DFT results

Q: What does ωB97X-D3(BJ) give for the transition state of the gas-phase ligand exchange Ir(Me-amd)(CO)2 + AlCl3 → IrCl(CO)2 + Al(Me-amd)Cl2 (singlet path, step 1 of 2; Me-amd: N,N'-dimethylacetamidinate)?
A: The separation of the aluminum and nitrogen atoms between which the reaction forms a bond is 1.89 Å and the Mayer bond order of the Al–N bond formed in the reaction is 0.76.

Task: estimate the r2SCAN with a full core hole result for an O atom (neighbours Ga at 1.98 Å (which has 5 O), Ga at 2.03 Å (5 O), In at 2.22 Å (6 O), In at 2.24 Å (6 O)) in amorphous In-Ga oxide (In:Ga = 3:1) (defect-free, quenched sample 7, 1 eV broadening, energy scale calibrated to ZnO's measured peak) (remark: such values missed their lab check; a learned potential made the glass).
Answer: oxygen K-edge photoabsorption onset (defined by σ reaching 0.25 Mb) 532.01 eV, absorption-weighted mean photon energy ⟨E⟩ at the O K edge from 528 to 548 eV 538.59 eV, O K-edge XAS peak position (1st of 3 peaks) 534.0 eV, O K-edge absorption peak energy (2nd of 3 peaks) 536.4 eV and O K-edge XANES peak position (peak 3 of 3) 539.7 eV

Q: What does r2SCAN on HSE06 geometries give for a substitutional Os impurity at the Al site in wurtzite aluminium nitride (charge -1, spin 1, about C3v symmetry, nucleus: Al with 4 N at 1.88 to 1.90 Å, 5.42 Å from the atom with the most spin, mean of 3 alike) (remark: the isotropic part lacks core polarization)?
A: The ²⁷Al isotropic hyperfine coupling constant is 2.25 MHz and the ²⁷Al dipolar hyperfine coupling b (A∥ = a_iso + 2b) is 0.20 MHz.

Task: estimate the harmonic transition-state theory on r2SCAN+rVV10//rev-vdW-DF2 result for the reaction RuO(cymene)* → Ru(cymene)* + O* on Ru(10-11) (cymene: p-cymene) (remark: the same calculation in rev-vdW-DF2 missed its lab check on barriers; an adsorbate's ring lies on the surface, and has nearly left its metal).
Answer: log₁₀ of the forward rate constant kf (s⁻¹) at 200 °C 8.7, log₁₀ of the forward rate constant kf (s⁻¹) at 300 °C 9.5 and log₁₀ of the forward rate constant kf (s⁻¹) at 400 °C 10.0

Q: What does r²SCAN give for Zn-for-Si substitution at the (011) twin boundary of MnP-structure NiSi (1.51 at/nm² of solute) (remark: the solute's site lies off the boundary plane)?
A: The minimum Zn–Ni separation is 2.38 Å, the minimum Zn–Si separation is 2.61 Å, the q_Bader(Zn solute) is 0.32 e and the solute-induced expansion normal to the boundary (relative to the clean boundary) is 0.00 Å.

Task: estimate the r²SCAN result for an H atom (of a hydroxyl; nearest O at 0.978 and 2.10 Å; its O has Zn at 2.05 Å (which has 4 O), Ga at 2.08 Å (5 O), Zn at 2.15 Å (4 O)) at interstitial H (charge +1; as a hydroxyl; nearest metals Zn at 2.4 Å, Ga at 2.4 Å, Zn at 2.4 Å, Ga at 2.6 Å and Zn at 3.0 Å) in amorphous gallium-zinc oxide (1:1 Ga:Zn) (remark: such values missed their lab check, which had only other elements; a learned potential made the glass).
Answer: ²H quadrupolar coupling constant (C_Q) 0.258 MHz and EFG tensor asymmetry 0.03

Task: estimate the r2SCAN+rVV10 result for the band of the O-H stretch of weakly hydrogen-bonded OH bonded to Si (the higher in wavenumber of 2 such; 3 modes per cell) at the reacting site before the step O-H* + RuCpEt(CO)2 → O-Ru(C5H5)(CO)2* + C2H6 on hydroxylated (101) face of α-cristobalite SiO2 with 4.9 OH nm⁻² present as single silanols (supercell cross-section 1.6 nm²) (remark: not checked against measurements).
Answer: per-cell infrared absorption intensity for light polarized normal to the surface 11 km/mol

Task: estimate the HSE06 ΔSCF on r2SCAN+rVV10 geometries result for an O atom (bonded to H and C; donating an H bond to O) of intact adsorbed HCOOH on bare β-Ga2O3 (010) surface (coverage = 0.73/nm2) (remark: not checked against measurements; the surface is metastable, as it has a lower form; at best metastable, as a reacted form is lower; a bond of the surface opens).
Answer: change in oxygen 1s binding energy from that of oxygen bonded to hydrogen and carbon in HCOOH vapor -2.98 eV

Task: estimate the r²SCAN result for PdSi (palladium monosilicide) [Pnma] (MnP structure with b < a < c, under uniaxial tensile stress in the [010] direction).
Answer: interatomic distance for the most elongated Si–Si neighbor pair under 12.5% tensile strain 2.944 Å

Q: What does optB88-vdW//rev-vdW-DF2 give for N2H4(ads) on Rh(100) (remark: the same calculation in rev-vdW-DF2 missed its lab check)?
A: The adsorption energy (negative values indicate binding) is -1.65 eV and the energy of formation from NH3(g) and H2(g) is 0.23 eV.

Q: What does RPBE on rescaled rev-vdW-DF2 geometries give for interstitial B in the subsurface region of the Ni-terminated δ-Ni2Si (100) surface (in the b < a < c setting, B surface density 1.9 atoms/nm², most stable site in the first 2.15 Å below the surface) (remark: the same calculation in rev-vdW-DF2 missed its lab check on pure metals)?
A: The energy relative to the B adatom is -0.49 eV.

Task: estimate the PBEsol ΔSCF on HSE06 geometries result for a Zr atom (bonded to 1 N at 2.02 Å and 7 O at 2.12 to 2.54 Å; bonded to the added N; 1.4 Å into the orthorhombic Hf0.5Zr0.5O2 from the interface) at an O vacancy with added N (charge +1; 0.6 Å into the orthorhombic Hf0.5Zr0.5O2 from the interface) in a stack of o-Hf0.5Zr0.5O2(100)/a-SiO2 heterostructure (remark: atoms' shifts narrowly missed their lab check; one small model of the interface; the alloy is an ordered stand-in; includes a wider rearrangement of the stack).
Answer: defect-induced shift in the Zr 3d binding energy of the same atom 0.04 eV, Zr 3d ΔBE, initial-state part (with defect minus without, same atom) 0.18 eV and core-hole screening contribution to the Zr 3d shift with respect to the same atom in the absence of the defect -0.14 eV

Task: estimate the r2SCAN+rVV10 result for a substitutional Si impurity at the Se site in ordered GeSe0.75S0.25 [P-1] (ordered compound, not a random alloy, Wyckoff site 2i, 3 × Ge at d_avg = 2.57 Å).
Answer: minimum Si–Ge interatomic distance in charge state -2 2.46 Å and Si off-site displacement, q = -2 0.09 Å

Q: What does LAK on r2SCAN geometries give for a Ga atom (bonded to 5 O at 1.89 to 2.08 Å) in amorphous indium gallium zinc oxide with an atomic ratio of In:Ga:Zn = 3:1:1 (pristine structure from quench run 7) (remark: such values missed their lab check; a learned potential made the glass)?
A: The NQCC C_Q for Ga-71 is 8.7 MHz.

Q: What does LAK on r2SCAN geometries give for cubic BN (F-43m) with S on 1.56% of the N sites (1.3×10²¹ cm⁻³) (periodic array of neutral dopants, at the undoped r2SCAN lattice, no spin-orbit coupling) (remark: not checked against measurements)?
A: The penetration of the Fermi level into the rigid conduction band of the undoped host filled with as many electrons is 0.467 eV and the g(EF) of the undoped host in the rigid-band model at equal electron concentration is 4.5e+21 per eV per cm³.

Q: What does rev-vdW-DF2 give for loss of H from Si2H6* giving SiH3SiH2* + H* on Si-terminated MnP-type RhSi(011), axes b < a < c, pre-dosed with 12.6 Si per nm² (cell cross-section 1.58 nm^2) (remark: this method missed its lab check on clean surfaces' barriers; the search may have missed a lower arrangement of the layer; the clean surface was searched harder than the layer; it binds differently on the clean surface)?
A: The difference in gas-referenced transition-state energy between the covered and clean surfaces (covered − clean) is 0.75 eV.

Task: estimate the TASK on r2SCAN geometries result for diamond (Fd-3m) with 0.781% of the C atoms replaced by Ga (1.4×10²¹ cm⁻³) (regularly spaced neutral dopants, constrained to the pristine r2SCAN cell, no SO coupling) (remark: not checked against measurements; its carriers are neither clearly free nor bound; the valence band edge is ill-defined).
Answer: shift due to doping of the lowest-energy minority-spin level arising from the splitting of the valence band maximum (VBM) -0.616 eV, spectral weight of the lowest VBM-derived level (minority spin) 39 %, ΔE_VBM (doped − undoped, 2nd-lowest sublevel, minority spin) 0.534 eV and minority-spin spectral weight of the second-lowest level of the split valence band edge 58 %

Task: estimate the ωB97M-V/SMD//B3LYP-D4 result for the second transition state in the aqueous cleavage of the Si-O bond of SiF3-OSn(OH)3 (a cluster model of a silicate of Sn) by F⁻ (3 further explicit waters, etchant at 1 mol/L, associative path; at this point: 2 H transfers).
Answer: Wiberg index of the scissile Si–O bond to the leaving group 0.74, intrinsic atomic orbital partial charge on the central silicon atom 2.03 e and net atomic charge of the leaving O from IAO population analysis -0.97 e

Task: estimate the LAK on r2SCAN geometries result for an O atom (bonded to 3 Ga; 2.79 Å from the defect) at an O vacancy holding two H (charge 0; as two H on metals; the missing O was bonded to 3 Ga; nearest metals Ga at 1.9 Å, Ga at 2.3 Å, Ga at 2.7 Å, Ga at 3.0 Å and Ga at 3.3 Å) in amorphous indium-gallium oxide (1:2 In:Ga) (remark: such values missed their lab check; a learned potential made the glass; includes a lasting rearrangement of the glass).
Answer: ¹⁷O QCC (C_Q) 5.43 MHz

Task: estimate the PW6B95-D3(BJ)//ωB97X-D3(BJ) result for the protolytic elimination of HCl from TaCl4F + HF to form TaCl3F2 in the gas phase (remark: the same calculation in ωB97M-V missed its lab check on transition metals' reaction enthalpies).
Answer: 298 K reaction enthalpy -33.4 kJ mol⁻¹

Q: What does r2SCAN on HSE06 geometries give for a substitutional N impurity at the O site paired with a substitutional Ta impurity at the Hf site in ordered Hf0.5Zr0.5O2 [Pc] (polar orthorhombic phase, Hf and Zr in alternate (001) planes, charge +1, spin 1/2, on the O site with 2 Hf and 1 Zr at a mean 2.11 Å, about C1 symmetry, nucleus: Hf with 6 O at 2.03 to 2.24 Å and 1 N at 2.25 Å, 2.25 Å from the atom with the most spin) (remark: this charge is never the stable one)?
A: The integrated spin magnetization in the atom's Voronoi volume is -0.008 electrons.

Q: What does PBEsol ΔSCF on r2SCAN+rVV10 geometries give for a surface Zn atom (bonded to 4 O; 1.3 Å below the adsorbate-free surface's top heavy atom; one of 2 alike) beside intact adsorbed N2H4 on hydroxylated wurtzite ZnO(0001), with 5.6 bridging OH per nm² (coverage 0.92 per nm²) (remark: the slab has an unscreened polarization field; the slab's own field lowers the top's lines by roughly 0.2 eV against the substrate's; its calibration, in a metal, may not carry over; a bond of the surface opens)?
A: The Zn 2p3/2 core ionization energy (relative to the vacuum level of the surface with no adsorbate, calibrated using one experimental peak) is 1024.55 eV.

Q: What does PW6B95-D3(BJ)//ωB97X-D3(BJ) give for the gas-phase oxidative addition Ru(CH2CHCHCH2)(CO)2 + H2O → RuH(CH2CHCHCH2)(OH)(CO)2 (remark: the same calculation in ωB97M-V missed its lab check on transition metals' reaction enthalpies; a species has a lower, rearranged form)?
A: The 298 K reaction enthalpy is 16.5 kJ mol⁻¹.

Q: What does rev-vdW-DF2 give for the band of the antisymmetric W-F stretch of F bonded to Mo and W (the higher in wavenumber of 2 such; one mode per cell) at the reacting site before the step WF4* → WF3* + F* (earlier: WF6 dissociates at its bond to F, then the fragment gives F to the face) on bare Mo(110) (1.1 nm² cell)?
A: The mean internuclear distance r of the bonds taking part in the stretch is 1.972 Å.